Calculated properties

hybrid DFT (HSE06) predicts that a Zn vacancy (VZn) in zinc monoselenide (energetically preferred configuration in each charge state) (remark: not checked against measurements) has an isotropic principal value of the elastic dipole (positive if it expands the crystal) (charge -2, Fermi level at the valence band top) of -4.4 eV.
ωB97M-V//r2SCAN+rVV10 with a CCSD(T) cluster correction gives the etch step (*O)2SiF2 + HF(g) + NH3(g) → (*O)SiF3 + *OH + NH3(g) (HF breaking the Si-O back bond, with NH3 as the proton's relay) on OH-terminated α-quartz SiO2(0001) (9.7 geminal silanols/nm²) (1.44 nm² supercell) (remark: r2SCAN+rVV10 missed its lab check on barriers; a barrierless path may exist; a better way to the gas may need less; a higher saddle may lie on the way; the saddle covers only a later part of the step) an overall barrier (largest rise from any state to a later one, desorption included) of 1.29 eV.
DFT (r2SCAN) predicts that ruthenium at the Σ9 (114)[1-10] symmetric tilt grain boundary in fcc rhodium (one segregated atom for every 1.23 nm² of boundary) (remark: not checked against measurements; the host has moments that may be an artifact; the fracture surfaces are metastable) has a free-surface segregation energy from a substitutional site in bulk Rh (negative if bound) (solute at its most stable site on either fracture surface) of -0.12 eV.
PBEsol ΔSCF on r2SCAN+rVV10 geometries predicts that an O atom (in C6H15O3Ti; bonded to C and Ti; one of 2 alike) of the adsorbed product of the step O-Ti(OiPr)3* + H2O → O-Ti(OH)(OiPr)2* + iPrOH (earlier: Ti(OiPr)4 binds at O-H and loses OiPr as iPrOH) on a-Ta2O5 (4.7 OH/nm²) (surface coverage 0.79 nm⁻²) (remark: its lab check passed, but had no case like this; one small patch, and a learned potential made the glass; the surface is metastable, as it has a lower form; the product may have lower forms) has a core-level O 1s binding energy (from the vacuum level of the adsorbate-free surface, calibrated to one measured line) of 535.65 eV and a core-level O 1s binding-energy shift (relative to the substrate's own line) of 0.31 eV.
DFT (r2SCAN) gives W migration by the interstitial mechanism in Ta4N5 (space group I4/m) a Bader charge of W (in the lowest state) of 1.44 e, a magnetic moment of W (in the lowest state) of 0.26 μB, a relaxation volume (in the lowest state) of 6.3 Å³ and a shortest W-N distance (in the lowest state) of 2.17 Å.
PBE0-D3(BJ)/SMD//B3LYP-D4 predicts that NH3-assisted hydrolysis of the Si–N bond in the silicon nitride cluster model Si(NHSiH3)2(NH2)-NH2 in aqueous solution (associative attack at 1 molar etchant, with 3 more water molecules included explicitly) (remark: this method missed its lab check; in ωB97M-V/SMD it lies below a neighboring minimum, so is no barrier from that side) has a Gibbs energy of the second transition state relative to the separated reactants (2 H transfers, 25 °C) of 55.3 kJ/mol and a Gibbs energy of the third transition state relative to the separated reactants (Si-N breaks, 25 °C) of 7.3 kJ/mol.
DD-PBE0 on HSE06 geometries gives a substitutional W impurity (WC) in carbon (space group #227) (charge -1, spin 1/2, about D2d symmetry, nucleus: C with 4 C at 1.53 to 1.55 Å, 4.38 Å from the atom with the most spin, mean of 4 alike) an isotropic ¹³C hyperfine coupling a of 3.70 MHz, an axial ¹³C hyperfine coupling b (A∥ = a + 2b) of 0.25 MHz and a net spin on the atom (in its Voronoi cell) of 0.001 electrons.
RPBE gives Mg/β-Mo2N(001) (single adatom, clean surface) (no reaction with the surface) (remark: the same calculation in r2SCAN+rVV10 missed its lab check) a binding energy against the free atom (positive if bound) of 1.15 eV.
HSE06-D3(BJ)//r2SCAN+rVV10 predicts that the reaction H* + H* → H2(g) (recombinative desorption) at two top atoms that face each other across a trough (Ga-H and P-H) on otherwise clean GaP(110) (1.25 nm² cell) (remark: r2SCAN+rVV10 missed its lab check on barriers; a state may be no true minimum) has a reverse barrier (from the adsorbed products) of 0.83 eV.
r2SCAN on r2SCAN+rVV10 geometries gives an S atom (in COS; bonded to C, and to Hf of the surface) of reacted COS (turned into CHO2S (with OH from the slab, on Hf)) on hydroxylated (-111) surface of monoclinic HfO2 with 2.3 terminal and 2.3 bridging OH groups per nm² (surface coverage 0.76 nm⁻²) (remark: other products may be lower) a Bader charge of S (ground state) of -0.20 e, a Bader charge of S (with the core hole, counting its charge) of -0.09 e and an adsorbate's gain of Bader electrons with the core hole (which overstates the charge transfer) of 0.34.
harmonic transition-state theory on optB88-vdW//rev-vdW-DF2 predicts that the reaction Ru(hfac)2(CO)2* → Ru(CF3C(O)CC(CF3)O)(hfac)(CO)2* + H* on Ru(0001) precovered with 15.7 Zn per nm² (1.59 nm² cell, hfac: hexafluoroacetylacetonate) (remark: the same calculation in rev-vdW-DF2 missed its lab check on clean surfaces' barriers; the barrier may be too high, as the path starts above the reactants' lowest state; may be too fast, as any rise to the separated fragments isn't counted) has a log10 of the forward rate constant in s⁻¹ (200 °C) of -10.6, a log10 of the forward rate constant in s⁻¹ (300 °C) of -6.5, a log10 of the forward rate constant in s⁻¹ (400 °C) of -3.7 and a log10 of the reaction probability per collision from the gas (300 °C) of -19.7.
DD-PBE0 on r2SCAN geometries gives one extra Ca atom in phosphosilicate glass whose P:Si atomic ratio is 1:8 (q = 0 e, averaged over the simulation cells) (remark: not checked against measurements; the glass is a bond-switching model; a saddle is unconfirmed; a lower path may be missing) a barrier to migrate 10 Å from its lowest site of 2.84 eV.
optB86b-vdW on r2SCAN geometries predicts that K diffusion by exchange with a vacancy in IrAl (space group #221) (on the Ir sublattice, in a pair with one Ir vacancy) (remark: the same calculation in r2SCAN missed its lab check; an upper bound) has an activation energy of diffusion at a fixed vacancy concentration of 4.26 eV.
DFT (PBEsol) gives a single Ir adatom at an A step (with a square microfacet), with In in every second site of its edge, of Ir(111) (remark: the same calculation in r2SCAN+rVV10 missed its lab check on barriers; the adatom is metastable, as it's lower once it enters or rearranges the surface; the added element's arrangement is assumed) a barrier for descending the step by exchange, from its upper edge of 0.207 eV and a Ehrlich-Schwoebel barrier by exchange (descent saddle less terrace saddle) of -0.408 eV.
r2SCAN+rVV10 gives a Hf atom (in C4H12HfN2; bonded to 2 N, and to 3 O of the surface) of the adsorbed product of the step Hf(NMe2)3* → Hf(NMe2)2* + NMe2* (earlier: Hf(NMe2)4 dissociates at its bond to NMe2) on bare amorphous InGaZnO4 (coverage 0.86 per nm²) (remark: one small patch, and a learned potential made the glass; the product may have lower forms) a shortest bond length Hf-N of 2.06 Å, a longest bond length Hf-N of 2.26 Å, a shortest bond length Hf-O (to the surface) of 1.92 Å, a longest bond length Hf-O (to the surface) of 2.23 Å and a height above the adsorbate-free surface's top heavy atom of 0.2 Å.
rev-vdW-DF2//r2SCAN+rVV10 gives the etch step *InF2 + HF(g) → *InF2-F + H (on 1 O), where F is shared with In and In (HF splitting its H-F bond; once the site has reacted with 2 HF) on clean bixbyite In2O3(111) surface (cell area 1.78 nm²) (remark: not checked against measurements) an adsorption energy before reaction (negative if bound) of -1.04 eV and a reaction energy (from the separated reactants to the product) of -0.03 eV.